When rhombohedral Au$_6$GaSn (R$\bar{3}$) is calculated with DFT (r2SCAN), the mean Bader basin volume (Au) is 20.0 Å³, the mean Bader basin volume (Ga) is 12.4 Å³ and the mean Bader basin volume (Sn) is 17.1 Å³.
When orthorhombic SrAuZn$_2$Si (Imm2) is calculated with DFT (r2SCAN), the mean Bader basin volume (Sr) is 18.4 Å³, the mean Bader basin volume (Au) is 25.7 Å³, the mean Bader basin volume (Zn) is 17.4 Å³ and the mean Bader basin volume (Si) is 20.4 Å³.
We ran DFT (r2SCAN) on tetragonal Y$_2$RuIr$_3$Si$_4$ (P$\bar{4}$m2) and found that its mean Bader basin volume (Y) is 14.4 Å³, its mean Bader basin volume (Ru) is 19.1 Å³, its mean Bader basin volume (Ir) is 24.9 Å³ and its mean Bader basin volume (Si) is 10.9 Å³.
When monoclinic VMoSb$_4$ (Cm) is calculated with DFT (r2SCAN), the mean Bader basin volume (V) is 11.9 Å³, the mean Bader basin volume (Mo) is 17.0 Å³ and the mean Bader basin volume (Sb) is 24.9 Å³.
When tetragonal PbCuF$_4$ (I4/mcm) is calculated with r²SCAN+U, the mean Bader basin volume (Pb) is 19.9 Å³, the mean Bader basin volume (Cu) is 11.0 Å³ and the mean Bader basin volume (F) is 14.2 Å³.
We ran DFT (r2SCAN) on rhombohedral BaNiSn$_2$ (R$\bar{3}$m) and found that its mean Bader basin volume (Ba) is 29.9 Å³, its mean Bader basin volume (Ni) is 18.8 Å³ and its mean Bader basin volume (Sn) is 29.9 Å³.
We ran DFT (r2SCAN) on tetragonal Mo$_4$Cr$_5$ (I4/mmm) and found that its mean Bader basin volume (Mo) is 16.2 Å³ and its mean Bader basin volume (Cr) is 12.5 Å³.
We ran DFT (r2SCAN) on orthorhombic BaSrGaGe (Amm2) and found that its mean Bader basin volume (Ba) is 31.6 Å³, its mean Bader basin volume (Sr) is 23.6 Å³, its mean Bader basin volume (Ga) is 36.4 Å³ and its mean Bader basin volume (Ge) is 38.3 Å³.
We ran r²SCAN+rVV10 on monoclinic IrSbSe$_4$ (C2/m) and found that its mean Bader basin volume (Ir) is 17.4 Å³, its mean Bader basin volume (Sb) is 18.6 Å³ and its mean Bader basin volume (Se) is 26.8 Å³.
We ran DFT (r2SCAN) on Ba7Ga(BO3)6 (R-3) and found that its mean Bader basin volume (Ba) is 24.0 Å³, its mean Bader basin volume (Ga) is 7.2 Å³, its mean Bader basin volume (B) is 1.6 Å³ and its mean Bader basin volume (O) is 15.8 Å³.
We ran DFT (r2SCAN) on trigonal LiCaBiF$_6$ (P$\bar{3}$1c) and found that its mean Bader basin volume (Li) is 3.0 Å³, its mean Bader basin volume (Ca) is 11.6 Å³, its mean Bader basin volume (Bi) is 17.7 Å³ and its mean Bader basin volume (F) is 16.1 Å³.
When tetragonal SrNiAgGe (P4/nmm) is calculated with DFT (r2SCAN), the mean Bader basin volume (Sr) is 20.2 Å³, the mean Bader basin volume (Ni) is 14.4 Å³, the mean Bader basin volume (Ag) is 28.2 Å³ and the mean Bader basin volume (Ge) is 24.7 Å³.
When orthorhombic ThTeS (Pnma) is calculated with r²SCAN+rVV10, the mean Bader basin volume (Th) is 21.2 Å³, the mean Bader basin volume (Te) is 34.1 Å³ and the mean Bader basin volume (S) is 23.6 Å³.
When tetragonal TaNb$_2$Ge (I$\bar{4}$) is calculated with DFT (r2SCAN), the mean Bader basin volume (Ta) is 17.9 Å³, the mean Bader basin volume (Nb) is 16.5 Å³ and the mean Bader basin volume (Ge) is 18.9 Å³.
We ran r²SCAN+U on Ca2YFe4SbO12 (P-1) and found that its mean Bader basin volume (Ca) is 11.5 Å³, its mean Bader basin volume (Y) is 12.3 Å³, its mean Bader basin volume (Fe) is 9.1 Å³, its mean Bader basin volume (Sb) is 8.9 Å³ and its mean Bader basin volume (O) is 13.7 Å³.
We ran r²SCAN+U on orthorhombic CaFe$_5$O$_7$ (Cmcm) and found that its mean Bader basin volume (Ca) is 11.0 Å³, its mean Bader basin volume (Fe) is 8.7 Å³ and its mean Bader basin volume (O) is 12.1 Å³.